Calculated properties

gas-phase dissociation Ir(acac)(C2H4)⁺ → Ir(acac) + C2H4⁺, acac: acetylacetonato
functional: ωB97M-V//ωB97X-D3(BJ)
remark: not checked against measurements
fragmentation energy at 0 K: 5.91 eV

amorphous InGaZnO4 (cooled at 3 K/ps), Zn atom (bonded to 4 O; 3.98 Å from the defect) at interstitial H (charge +1; as a hydroxyl; nearest metals In at 2.3 Å, Zn at 2.4 Å, Zn at 2.4 Å, Ga at 2.7 Å and In at 2.8 Å)
functional: LAK on r²SCAN geometries
remark: such values missed their lab check; a learned potential made the glass; includes a lasting rearrangement of the glass
⁶⁷Zn quadrupolar coupling constant C_Q: 13.4 MHz

Ta2C (space group P-3m1), Ru migration by the interstitial mechanism
functional: optB86b-vdW on r²SCAN geometries
remark: not checked against measurements; a lower, disordered structure isn't counted
in-plane migration barrier, (001) plane: 2.34 eV
activation energy for migration in three dimensions: 2.96 eV
solution energy at the highest saddle point, relative to bulk Ru: 8.63 eV

trigonal Cu₂Al₃ (space group P3̄m1, trigonal), point defect Cu_Al, Al 2d site
functional: LAK + defect scattering theory
remark: not checked against measurements
isotropic average of the dilute-limit defect resistivity per at.%: 4.47 μΩ cm per at.%

O site occupied by Cl in a stack of amorphous HfO₂ between two TaN(001) contacts, 2.0 angstrom from the electrode's outer atomic plane at interface no. 1, bonding partners 3 Hf and 1 Ta, 8.0×10¹³ per square centimetre
functional: PBEsol
remark: one site in one model; only its sign was checked against measurements
electron barrier shift (positive for an increase in effective work function): -0.18 eV

gas-phase fragmentation of the SiOI⁻ anion to I⁻ and neutral SiO
functional: ωB97M-V//ωB97X-D3(BJ)
remark: not checked against measurements
fragmentation energy at 0 K: 0.85 eV

bare Cu(111) slab, full inhibitor layer of butylsilane (bound by SiH3(nBu) → SiC4H11* + ½ H2), A = 1.48 nm², θ = 6.1 molecules nm⁻²
functional: r²SCAN+rVV10
remark: a denser layer of further products may form
average Si-Cu bond length to the surface: 2.40 angstrom
mean Bader (QTAIM) charge of a molecule's largest adsorbed fragment: -0.04 e
supercell dipole moment change from the uninhibited surface, positive when the positive end points to the vacuum: 1.17 e Å

nitrogen–vanadium neutral-atom pair in isolation, lowest-energy electronic solution found, head-on encounter, energy as ECM
functional: scalar-relativistic MP2
remark: not checked against measurements
r_min(E = 1000 eV): 0.3471 angstrom
r_min(E = 3000 eV): 0.2141 angstrom

solid Zn(C8H16NS2)2 (C8H16NS2 has SMILES CCCN(C(=S)[S-])C(C)CC), molecular crystal, space group P21/c, 4 formula units per primitive cell, an ordered model of a disordered crystal
functional: PBE0-D4//rev-vdW-DF2
remark: the same calculation in rev-vdW-DF2 missed its lab check on differences between like compounds
energy of sublimation in the static-lattice approximation: 155.7 kJ/mol
ΔH_subl at T = 298 K: 152.1 kJ/mol
ΔE_disp (D4 part of the static sublimation energy): 166.8 kJ/mol

cubic PtAl₂ (space group Fm3̄m, cubic), fluorite structure, uniaxial tension along [111], all other stress components relaxed
functional: r2SCAN
volume change at 1% tensile strain: 0.3 %
volume change at 2.5% tensile strain: 0.7 %
volume change at 5% tensile strain: 1.4 %
volume change at 7.5% tensile strain: 2.1 %
volume change at 10% tensile strain: 2.7 %
volume change at 12.5% tensile strain: 3.0 %

Mo(110) with Ge on 1/4 of the lattice sites of the first layer
functional: r²SCAN+rVV10
remark: the added element's arrangement is assumed
d-band center of surface-layer Mo relative to the Fermi level: -0.21 eV

gas-phase electron-impact dissociative ionization InOCl + e⁻ → Cl⁺ + InO + 2e⁻
functional: r²SCAN-D4//ωB97X-D3(BJ)
remark: not checked against measurements
thermodynamic threshold (T = 0 K): 16.35 eV

α-Al₂O₃, point defect P_Al, spin-polarized, total moment 1 μB at charge state +1 and 0 μB at charge state 0
functional: DD-r²SCAN
remark: one charge is never the lowest (negative U)
mass-weighted displacement ΔQ between charge states +1 and 0: 1.70 amu^½ Å
largest atomic displacement between the +1 and 0 charge states: 0.14 angstrom

gas-phase reaction Sc(OiPr)3 → Sc(OiPr)2 + OiPr
functional: PBE0-D3(BJ)
remark: not checked against measurements
enthalpy of bond dissociation at 298 K: 457.6 kJ/mol
entropy of reaction at 298 K and 1 bar: 163 J/(mol K)

BBB/NiSi₂(111) (Si-terminated)
functional: optB88-vdW//rev-vdW-DF2
remark: the same calculation in rev-vdW-DF2 missed its lab check; the surface itself rearranges
formation energy relative to BH₃(g) and H₂(g): -0.24 eV

second transition state for cleavage of the Si–Ge bond in the SiGe cluster model SiH₂(OH)-Ge(GeH₃)₃ by HF₂⁻ in water, 3 further explicit waters, etchant at 1 mol/L, associative path; at this point: Si-Ge breaks
functional: B3LYP-D4/C-PCM
remark: the vibrations don't confirm a saddle
silicon–germanium separation along the bond to the leaving group: 3.068 angstrom
absolute value of the imaginary frequency: 19 cm^-1